1. zinc-blende boron nitride, oxygen–carbon complex (ON–CB), charge -1, Cs symmetry: HSE06 at r2SCAN's lattice mean separation of the defect's carbon atom from 2 neighbouring nitrogen atoms 1.434 Å, mean separation of the defect's oxygen atom from 2 neighbouring boron atoms 1.459 Å